Calculated properties

formula	symmetry	system	method	remark	result
gaseous SnCl2(NH2)	-	name: amidodichlorotin	binary-encounter-Bethe (BEB) theory on Hartree-Fock orbitals with an ωB97M-V threshold	not checked against measurements	maximum of the total ionization cross section σ_ion(E) for electron collisions 12.2 Å²; electron energy at the peak of the ionisation cross section 68 eV
P21/c Hf₀.₅Zr₀.₅O₂ with 6.25% of the cations replaced by Ge	-	in-plane cell vectors of the polar phase's (111) plane scaled by +1% biaxial strain, own orientation of lowest energy, one special quasi-random Hf₁₅Zr₁₅Ge₂O₆₄ cell	DFT-LDA	not checked against measurements; the monoclinic phase is strongly distorted	calculated energy band gap (counting any defect levels) 3.90 eV
gaseous GeH2(iPr)	-	name: dihydrido(isopropyl)germanium	ωB97M-V without VV10//ωB97X-D3(BJ)	not checked against measurements	orientationally averaged static electronic polarizability 11.2 Å^3
amorphous Si3N4 with 4.3 NH2 and 4.3 NH per nm²	-	WCl5 adsorbed on a full inhibitor layer of acetylacetone (enol) (bound by Hacac + NH2* → C5H7O2* + NH3; 3.4 per nm²), 1.16 nm² cell	HSE06-D3(BJ)//r2SCAN+rVV10	not checked against measurements; one patch of a glass that a learned potential made; the slab has a lower form	E_ads of the molecule (negative = bound) -1.66 eV
8-formula-unit CaTiO₃ perovskite supercell with 1 Al substituted for Ti and 1 F for O	-	lowest-energy config. found, stress = 0, SG P1, pseudocubic a ≤ b ≤ c	r2SCAN+rVV10	not checked against measurements; includes local shifts around the defects	average polar displacement of Ti along a 0.005 angstrom; mean Ti polar displacement along the b axis 0.001 angstrom; mean polar displacement Δ_Ti along c 0.047 angstrom
amorphous ZrO2	-	reaction Zr-O + H2O → Zr-OH + H-O of one molecule with one Zr-O bond, at one 2.05 Å bond picked as typical, with the attacked Zr bonded to 6 O, and the leaving O to 3 Zr at angles of 99° and 125° to the bond	rev-vdW-DF2 on r2SCAN+rVV10 geometries	the same calculation in r2SCAN+rVV10 missed its lab check on reaction energies; a learned potential made the glass; other bonds change too; the search is unsure in glasses with a metal; the attacked bond doesn't fully break	E(product) − E(empty glass) − E(free molecule) 0.10 eV
H interstitial in amorphous In-Ga-Zn-O (In:Ga:Zn = 5:1:3)	-	simulation cell of 168 atoms, sample ID 1	HSE06 + transition-state theory with r2SCAN prefactors	a learned potential made the glass; the activation energy is too high, to judge by measurements	log D (base 10, D in cm²/s) for the +1 charge state at 100 °C -17.0; log D (base 10, D in cm²/s) for the +1 charge state at 200 °C -13.7; log D (base 10, D in cm²/s) for the +1 charge state at 300 °C -11.6; log D (base 10, D in cm²/s) for the +1 charge state at 400 °C -10.1
the reaction Al(CH3)I* → Al(CH3)* + I* on Mo(111)	-	-	rev-vdW-DF2	this method puts whole depositions too far uphill	reaction energy relative to isolated adsorbed species, without coadsorbate interactions -0.57 eV
SnCl₂(OAc)⁺ + Cl + 2e⁻ channel in electron ionization of gaseous SnCl₃(OAc)	-	-	PBE0-D3(BJ)//ωB97X-D3(BJ)	not checked against measurements	E_th (thermochemical, 0 K) 11.08 eV
gas-phase reaction V(NtBu)(NEtMe)3 → V(NtBu)(NEtMe)2 + NEtMe	-	-	r2SCAN-D4//PBE0-D3(BJ)	not checked against measurements	BDE at 298 K 287.3 kJ mol⁻¹
SiH* adlayer on Sc–Si-terminated ScSi(010) (axis lengths c < a < b)	-	lateral cell area: 1.16 nm²	rev-vdW-DF2	not checked against measurements; the program warned about an electronic state	integral formation energy per adsorbate at 12.0 nm⁻², SiH₄(g)/H₂(g) references -0.20 eV; integral formation energy per adsorbate at 13.8 nm⁻², SiH₄(g)/H₂(g) references -0.09 eV
Si	Fd3̄m	under uniaxial strain perpendicular to (111), in-plane lattice parameters fixed	DFT (PBEsol)	-	true tensile stress at 1.2% strain 2.26 GPa; true tensile stress at 3% strain 5.45 GPa; true tensile stress at 6% strain 10.2 GPa; true tensile stress at 9% strain 14.1 GPa; true tensile stress at 12% strain 17.2 GPa; true tensile stress at 15% strain 19.2 GPa
Ti₃Rh₂In₃	P6̄2m	r2SCAN-relaxed structure	HSE06 hybrid DFT	-	average carrier speed at the Fermi level 4.29 ×10⁵ m/s
V_O + N near the interface of a-HfO₂ on a-In₂O₃	-	z = 0.0 Å into amorphous HfO₂, with z = 0 at interface 1	HSE06 hybrid DFT	one site in one model; a metastable level; this method missed its lab check	E(0/-1) − E_V, with E_V of amorphous In₂O₃ 1.56 eV
(101) surface of α-cristobalite SiO₂ with a single-silanol density of 4.9 nm⁻²	-	Hf atom (in C13H17HfO; bonded to O and 10 C, and to O of the surface) of the adsorbed product of the step O-H* + Hf(MeCp)2Me(OMe) → O-Hf(MeCp)2(OMe)* + CH4, at a coverage of 0.61/nm²	HSE06 ΔSCF on r2SCAN+rVV10 geometries	not checked against measurements; the product may have lower forms; less sure for a transition metal in a compound	core-level Hf 4f7/2 binding-energy shift (relative to Hf bonded to O and 11 C in gaseous Hf(MeCp)2Me(OMe)) 1.09 eV
bare wurtzite ZnO(10-10)	-	reaction Zn* + B(CH3)3(g) → [1 B in Zn's place, with 1 CH3 adsorbed]* + Zn(CH3)2(g) at a top Zn atom (originally bonded to 3 O), 1.34 nm² cell	HSE06-D3(BJ)//r2SCAN+rVV10	not checked against measurements	reaction energy ΔE of the surface conversion -0.75 eV
H₃PO₄-induced Ge–F bond rupture in Ge(OH)₃-F in aqueous media	-	3 extra explicit H2O, [etchant] = 1 M, associative pathway	LC-ωPBE-D3(BJ)/SMD//B3LYP-D4	this method missed its lab check	maximum Gibbs energy rise from the reactants or any minimum to a later transition state at 25 °C 38.4 kJ mol⁻¹; log10(k_Eyring/s⁻¹) per bond at 25 °C with 1 mol/L etchant 6.1
monoclinic ZrO₂(001) slab supported on non-crystalline SiO₂	-	Zr atom (bonded to 7 O at 2.05 to 2.27 Å; 6.3 Å into the monoclinic ZrO2 from the interface) in a stack	r2SCAN ΔSCF on HSE06 geometries	atoms' shifts narrowly missed their lab check; one small model of the interface	ΔBE of Zr 3d (reference: mean line inside monoclinic ZrO₂) 0.06 eV
one Co atom on a free-standing octahedral (1T) HfSe₂ monolayer missing one Se atom from the upper face and a nearest Se atom from the lower face	-	-	rev-vdW-DF2 on r2SCAN+rVV10 geometries	not checked against measurements; the empty opening is metastable; leaving the opening costs more	through-sheet diffusion barrier from where the atom lands 1.29 eV
hydrogen-terminated (100) surface of Si₀.₅Ge₀.₅ (2×1 reconstruction, one H per dimer atom)	-	reaction Si-H* + SiH3(NiPr2) → Si-SiH3* + HNiPr2 (ligand exchange on a hydrogen-ended surface), lateral cell area of 1.22 nm²	RPBE//r2SCAN+rVV10	not checked against measurements; a higher saddle may lie on the way; one random arrangement of the alloy	E_a from the adsorbed state 1.06 eV; transition state energy with respect to the isolated reactants 1.46 eV; barrier for the back reaction out of an intermediate 1.03 eV; overall activation energy, largest rise from any state to a later one, with desorption included 1.48 eV
amorphous In₂O₃ (a-In₂O₃)	-	In atom (neighbours O at 2.13, 2.19, 2.20 and 2.23 Å; H at 1.76 Å; nearest metal In at 3.26 Å; 1.76 Å from the defect) at an O vacancy holding one H (charge -1; as H on metal; the missing O was bonded to 3 In; nearest metals In at 2.1 Å, In at 2.4 Å, In at 2.5 Å, In at 3.2 Å and In at 3.6 Å)	HSE06 on r2SCAN geometries	such values missed their lab check, which had only other elements; a learned potential made the glass; it may ionize in a larger cell; metals trap two of the electrons, and in HSE06 such forms are almost never as stable as charge +1; includes a lasting rearrangement of the glass	quadrupole coupling constant C_Q of ¹¹⁵In -237 MHz; electric field gradient asymmetry parameter 0.66
zinc-blende BP	-	titanium-on-boron substitution (Ti_{B}), off-centre Ti configuration, q = +1, n_def = 1 × 10^20 cm^-3, phonon–electron scattering omitted	r2SCAN + T-matrix and Boltzmann transport	this method missed its lab check on dopants that give free carriers	κ_L (300 K, boundary MFP 20 nm) 24.0 W/m·K; κ_L (300 K, boundary MFP 100 nm) 47.7 W/m·K; κ_L (300 K, boundary MFP 1000 nm) 78.6 W/m·K
hexagonal La2O3	P-3m1	Hf on La's site, in its lowest form at each charge	DD-r2SCAN	not checked against measurements	trap level E_t − E_v (+1/−1) 5.41 eV; pressure coefficient of the (+1/-1) transition level relative to the valence band maximum 0 meV/GPa; d[E_C − ε(+1/-1)]/dP 3 meV/GPa
reaction Sc(CH3NC(CH3)NCH2)(Me-amd)2* → Sc(Me-amd)2* + CH3NC(CH3)NCH2* on Al/Sc-terminated Al3Sc(111)	-	Me-amd: N,N'-dimethylacetamidinate	r2SCAN+rVV10//rev-vdW-DF2	this method puts whole depositions too far uphill	reaction energy relative to isolated adsorbed species, without coadsorbate interactions -0.32 eV
gaseous TeH	-	name: tellurium monohydride	B2GP-PLYP-D3(BJ)//ωB97X-D3(BJ)	not checked against measurements	first vertical ionization energy 8.99 eV; adiabatic ionization energy 8.98 eV; VEA 1.93 eV; vertical detachment energy (VDE) of the anion 1.93 eV
an isolated pair of neutral N and Mn atoms	-	lowest electronic state found	scalar-relativistic r2SCAN	-	relative energy E_rel of the second-lowest vs. the lowest electronic configuration found at 0.125 Å 0.40 eV; relative energy E_rel of the second-lowest vs. the lowest electronic configuration found at 0.15 Å 0.36 eV; relative energy E_rel of the second-lowest vs. the lowest electronic configuration found at 0.2 Å 0.05 eV; relative energy E_rel of the second-lowest vs. the lowest electronic configuration found at 0.25 Å 0.40 eV; relative energy E_rel of the second-lowest vs. the lowest electronic configuration found at 0.3 Å 0.46 eV; relative energy E_rel of the second-lowest vs. the lowest electronic configuration found at 0.35 Å 0.35 eV
reaction Al(Me-amd)* → Al* + Me-amd* on Al/Ni-terminated NiAl(110)	-	Me-amd: N,N'-dimethylacetamidinate	RPBE//rev-vdW-DF2	this method puts whole depositions too far uphill	reaction energy relative to isolated adsorbed species, without coadsorbate interactions 1.62 eV
TiAl	P4/mmm	isolated [100] wire in vacuum, 0.85 nm in diameter,, indices of the four-atom cell, 14 atoms per repeat, as Al7Ti7	r2SCAN meta-GGA	this method missed its lab check on elements' work functions; magnetic here, unlike the bulk, perhaps spuriously	Φ 3.67 eV
substitutional nitrogen impurity (N_O) in amorphous In-Ga-Zn-O of composition In:Ga:Zn = 5:1:6	-	charge +1, as N bonded to an O, with O bonded to In at 2.16 Å, In at 2.54 Å, and N bonded to Zn at 2.04 Å, In at 2.14 Å, In at 2.26 Å	r2SCAN meta-GGA	a learned potential made the glass; the holes would rather be in the valence band	R_O-N 1.514 angstrom; harmonic frequency of the defect's highest localized mode with the host clamped 692 cm⁻¹; net atomic charge of that O from Bader analysis -0.82 e; net atomic charge of that N from Bader analysis -0.83 e
Nb	Im-3m	Pb on Nb's site at the top of the slip by 1/2[1-11] on (110)	RPBE on r2SCAN geometries	not checked against measurements	ΔE_seg (site adjacent to the fault plane, nearest position, negative = segregation favored) 0.022 eV
Al	Fm3̄m	[100] tensile test under a steady hydrostatic tensile preload of 2 GPa, otherwise free to deform, stress and strain zeroed after preloading	r2SCAN meta-GGA	past the first instability in r2SCAN	lateral strain in the [010] direction at 35% elongation -4.1 %
amorphous HfO₂ surface with OH at an areal density of 6.7 nm⁻²	-	C atom (bonded to 3 H and N; one of 2 alike) of intact adsorbed SiMe3(NMe2), at a coverage of 0.84/nm²	r2SCAN+rVV10	one small patch, and a learned potential made the glass	d_min(C–H) 1.08 angstrom; C-H bond length (max) 1.10 angstrom; internuclear distance of the carbon-nitrogen bond 1.48 angstrom; vertical distance above the highest heavy atom of the adsorbate-free surface -0.6 angstrom